Computed values

Al4GaSb5 (R3m) by GAM -> mean electron mass 0.04 m_e